compound & system & method & remark & result \\
\hline
amorphous In-Ga-Zn oxide (In:Ga:Zn = 1:1:2) & Ga atom (bonded to 4 O; 2.81 Å from the defect) at an O vacancy holding two H (charge +2; as one H on metal and a hydroxyl; the missing O was bonded to 1 In and 3 Zn; nearest metals Zn at 2.0 Å, Zn at 2.0 Å, In at 2.1 Å, Zn at 2.4 Å and Zn at 3.6 Å) & r2SCAN & such values missed their lab check; a learned potential made the glass & quadrupole coupling C_Q of ⁷¹Ga -28.0 MHz; field-gradient asymmetry η 0.64 \\
Ti segregant at the Ta-terminated Cu(111)/WC-type TaN(0001) coincidence interface & substituting on the most open Cu site, one solute atom per 0.66 nm², matched at 4:3 surface cells, rotated by 30°, TaN strained by -0.6% and -0.6% & r2SCAN & not checked against measurements; an idealized interface, with no sites tried inside the TaN & segregation energy from a substitutional site in bulk Cu (negative if bound) -0.35 eV \\
clean (010)-oriented NiSi surface (Pnma convention, b shorter than a and c) & C atom (bonded to H and 2 C, and to Ni of the surface; one of 2 alike) of intact adsorbed benzene, coverage 0.89 per nm² & r2SCAN ΔSCF on r2SCAN+rVV10 geometries & its lab check passed, but had no case like this; the thin slab distorts; the surface is metastable, as it has a lower form & core-level C 1s binding energy (from the Fermi level, calibrated to one measured line) 284.47 eV \\
amorphous HfO$_2$ with 6.7×10¹⁴ OH/cm² & reaction O-H* + Hf(MeCp)2Me2 → O-Hf(MeCp)2Me* + CH4 (Hf(MeCp)2Me2 = dimethylbis(methylcyclopentadienyl)hafnium) at a full inhibitor layer of butanethiol (bound by BuSH + OH* → C4H9S* + H2O; 3.3 per nm²), 1.19 nm² cell & ωB97M-V//r2SCAN+rVV10 & not checked against measurements; a surface atom is drawn up, over an unknown barrier; an unconfirmed saddle; one patch of a glass that a learned potential made & transition-state energy (relative to the separated reactants) 1.40 eV; activation barrier (from the adsorbed state) 2.36 eV; shift of the transition-state energy by the inhibitor (inhibited less uninhibited surface, each at its best site) 1.84 eV \\
H-covered silicon (001) surface with 2×1 periodicity, apart from the reaction site, containing one subsurface Sb atom just under the reaction site & reaction Cl* + H* → HCl(g) (recombinative desorption) at neighbouring atoms of two dimers in one row (Si-Cl and Si-H), 2.36 nm² cell & r2SCAN+rVV10 & this method missed its lab check on barriers & activation barrier 1.97 eV; reverse barrier (from the adsorbed products) 0.00 eV \\
gas-phase dissociative ionization e⁻ + BMeCl2 → BMeCl⁺ + Cl + 2 e⁻ & - & ωB97M-V//ωB97X-D3(BJ) & not checked against measurements & thermochemical threshold energy at 0 K 11.82 eV \\
β-Ga$_2$O$_3$ & Ag$_{\mathrm{i}}$ defect, in the lowest form on its migration path & HSE06 & not checked against measurements & relaxation volume (charge +1, Fermi level at the valence band top) 17.0 Å³; relaxation volume (charge +1, Fermi level at the conduction band bottom) 24.4 Å³ \\
amorphous WO$_3$ with 4.1 × 10¹⁴ OH/cm² (model of W native oxide) & reaction O-H* + MoO2Cl2 → O-MoO2Cl* + HCl at a full inhibitor layer of acetic acid (bound by AcOH + OH* → C2H3O2* + H2O; 3.4 per nm²), less one molecule per cell,, 1.46 nm² cell & rev-vdW-DF2//r2SCAN+rVV10 & not checked against measurements; one patch of a glass that a learned potential made & transition-state energy (relative to the separated reactants) 0.24 eV; activation barrier (from the adsorbed state) 0.89 eV; shift of the transition-state energy by the inhibitor (inhibited less uninhibited surface, each at its best site) 0.35 eV; reaction energy (from the separated reactants to the adsorbed products) 0.01 eV \\
reaction dmap* + N2H4* → Hdmap* + NH2NH* on Cu(111) & Hdmap: 1-dimethylamino-2-propanol, dmap: 1-dimethylamino-2-propoxide & harmonic transition-state theory on rev-vdW-DF2 & this method missed its lab check on barriers & log10 of the forward rate constant in s⁻¹ (200 °C, per site at unit coverages) 6.7; log10 of the forward rate constant in s⁻¹ (300 °C, per site at unit coverages) 7.6; log10 of the forward rate constant in s⁻¹ (400 °C, per site at unit coverages) 8.3; log10 of the backward rate constant in s⁻¹ (300 °C, per site at unit coverages) 10.9 \\
breaking of the Si-O bond in a cluster model of SiO$_2$, Si(OSiH$_3$)(OH)$_2$-OH, on reaction with F⁻ in the aqueous phase & 3 further explicit waters, etchant at 1 mol/L, associative path & r2SCAN-D4/SMD//B3LYP-D4 & this method missed its lab check & Gibbs energy barrier at 25 °C (largest rise from the reactants or any minimum reached first) 67.9 kJ/mol; log10 of the Eyring rate per bond in s⁻¹ (25 °C, 1 mol/L of etchant) 0.9 \\
gaseous MoCp2Me2⁺ & doublet, cation of: bis(cyclopentadienyl)dimethylmolybdenum & ωB97X-D3(BJ) & - & Hirshfeld charge on the Mo atom 0.62 e; Hirshfeld charge on each cyclopentadienyl ligand 0.29 e; Hirshfeld charge on each methyl ligand -0.10 e; Hirshfeld spin population on the Mo atom 0.84; lowest Hirshfeld spin population on one cyclopentadienyl ligand 0.04; highest Hirshfeld spin population on one cyclopentadienyl ligand 0.05 \\
CF$_2$ at the CH$_3$-terminated Si(111) surface, one CH$_3$ per topmost Si & coverage 0.87 per nm², intact & HSE06-D3//r2SCAN+rVV10 & not checked against measurements; at best metastable, as a reacted form is lower in r2SCAN+rVV10 & adsorption energy (negative if bound) -0.11 eV \\
wurtzite AlN with In on 8.33% of the cation sites & (0001) film at +1% biaxial strain, one quasi-random Al44In4N48 cell & LDA & the same calculation in r2SCAN+rVV10 missed its lab check & electromechanical coupling kt² 9.3 % \\
amorphous SiO$_2$ with 4.1×10¹⁴ OH/cm² & reaction O-H* + SiH2(NEt2)2 → O-SiH(NEt2)2* + H2 (SiH2(NEt2)2 = bis(diethylamino)silane), 1.45 nm² cell & optB88-vdW//r2SCAN+rVV10 & r2SCAN+rVV10 missed its lab check on barriers; one patch of a glass that a learned potential made; the adsorbed and transition states count from slightly different forms of the surface; the slab has a lower form & activation barrier (from the adsorbed state) 1.44 eV \\
removal of NH$_3$ from gaseous W(CO)$_3$(NH$_3$) to leave W(CO)$_3$ & - & B2GP-PLYP-D3(BJ)//ωB97X-D3(BJ) & not checked against measurements & bond dissociation energy at 0 K 1.68 eV \\
polar Pca2_1 Hf$_{0.5}$Zr$_{0.5}$O$_2$(111) slab between the (0001) faces of two ruthenium electrodes shorted together & 6 cation planes thick, ordered alloy, hcp Ru strained to fit the film, abrupt single-domain model, polarization counted from cubic fluorite, with 1 O added for each outermost cation at its top interface, polarized away from the top interface & RPBE on r2SCAN+rVV10 geometries & not checked against measurements & out-of-plane electric field in the film (negative if it opposes the polarization) -3.4 MV/cm \\